When the Cl_O–Nb_Zr center in baddeleyite (ZrO₂) (charge -1, spin 1/2, on the O site with 3 Zr at a mean 2.09 Å, about C1 symmetry, nucleus: Zr with 6 O at 2.03 to 2.26 Å and 1 Cl at 2.61 Å, 3.62 Å from the atom with the most spin) is calculated with r2SCAN on HSE06 geometries, the net spin on the atom (in its Voronoi cell) is 0.001 electrons.
We ran r2SCAN on HSE06 geometries on the Sr_Hf–Y_Hf center in ferroelectric orthorhombic HfO₂ (charge 0, spin 1/2, about C1 symmetry, nucleus: Hf with 7 O at 2.06 to 2.27 Å, 2.1 Å from the atom with the most spin) (remark: a lower, rearranged state exists; the electron may be partly the host's own) and found that its net spin on the atom (in its Voronoi cell) is -0.012 electrons.
We ran PBEsol on HSE06 geometries on the F_O–W_Hf center in HfZrO₄ [Pc] (polar orthorhombic phase, Hf and Zr in alternate (001) planes, charge -1, spin 1, on the O site with 2 Hf and 1 Zr at a mean 2.11 Å, about C1 symmetry, nucleus: Hf with 7 O at 2.06 to 2.21 Å, 3.18 Å from the atom with the most spin) and found that its net spin on the atom (in its Voronoi cell) is 0.048 electrons.
When the P_Ge–Oᵢ center in zinc-blende SiGe (an ordered alloy, charge 0, spin 1/2, about Cs symmetry, nucleus: Si with 4 Ge at 2.40 to 2.41 Å, 5.94 Å from the atom with the most spin, mean of 2 alike) is calculated with DD-PBE0 on HSE06 geometries (remark: this charge is never the stable one; probably depends on the cell's size; sensitive to the k-mesh), the net spin on the atom (in its Voronoi cell) is 0.015 electrons.
We ran r2SCAN on HSE06 geometries on Cd on Si's site in 4H-SiC [P63mc] (4H polytype, charge -1, spin 1/2, on the hexagonal site of Si, about C1 symmetry, nucleus: C with 3 Si at 1.81 to 1.84 Å and 1 Cd at 2.15 Å, 3.5 Å from the atom with the most spin) and found that its net spin on the atom (in its Voronoi cell) is 0.156 electrons.
We ran PBEsol on HSE06 geometries on the F_O–V_Ga center in monoclinic Ga₂O₃ (charge 0, spin 1, on the Ga site with 4 O at a mean 1.84 Å and the O site with 3 Ga at a mean 1.91 Å, about C1 symmetry, nucleus: F with 2 Ga at 1.95 to 1.97 Å, part of the defect, 7.39 Å from the atom with the most spin) and found that its net spin on the atom (in its Voronoi cell) is 0.001 electrons.
When the P_Si–Ti_Hf center in zircon-type HfSiO₄ (charge 0, spin 1/2, about C2v symmetry, nucleus: P with 4 O at 1.52 to 1.56 Å, part of the defect, 3.22 Å from the atom with the most spin) is calculated with r2SCAN on HSE06 geometries, the net spin on the atom (in its Voronoi cell) is 0.002 electrons.
When the C_B–C_B center in c-BN (charge -1, spin 1/2, about C1 symmetry, nucleus: C with 1 C at 1.45 Å and 3 N at 1.47 to 1.49 Å, part of the defect, 1.45 Å from the atom with the most spin) is calculated with r2SCAN on HSE06 geometries (remark: this charge is never the stable one), the net spin on the atom (in its Voronoi cell) is 0.005 electrons.
We ran DFT-HSE06 on the Al_Y–N_O center in cubic Y₂O₃ (charge 0, spin 1/2, on the Y site with 6 O at a mean 2.28 Å, about C1 symmetry, nucleus: Y with 5 O at 2.17 to 2.36 Å and 1 N at 2.56 Å, 2.56 Å from the atom with the most spin) and found that its net spin on the atom (in its Voronoi cell) is 0.022 electrons, its net s spin on the atom (in its PAW sphere) is 0.002 electrons, its net p spin on the atom (in its PAW sphere) is 0.017 electrons, its net d spin on the atom (in its PAW sphere) is 0.015 electrons and its net f spin on the atom (in its PAW sphere) is 0.005 electrons.
We ran r2SCAN on HSE06 geometries on the C_Al–C_O center in alpha-Al₂O₃ [R-3c] (charge 0, spin 1/2, about C1 symmetry, nucleus: C with 1 C at 1.34 Å and 2 O at 1.36 to 1.37 Å, part of the defect, 1.34 Å from the atom with the most spin) and found that its net spin on the atom (in its Voronoi cell) is -0.001 electrons.
When Ge on Si's site next to Sn on Si's site in alpha-quartz SiO2 [P3221] (charge -1, spin 1/2, about C1 symmetry, nucleus: Sn with 4 O at 1.97 to 2.08 Å, part of the defect and with the most spin) is calculated with PBEsol on HSE06 geometries (remark: a lower, rearranged state exists), the net spin on the atom (in its Voronoi cell) is 0.371 electrons.
We ran PBEsol on HSE06 geometries on the O_As–Si_As center in ZB GaAs (charge -1, spin 1/2, about C1 symmetry, nucleus: Si with 4 Ga at 2.37 to 2.42 Å, part of the defect, 4.53 Å from the atom with the most spin) (remark: this charge is never the stable one) and found that its net spin on the atom (in its Voronoi cell) is 0.011 electrons.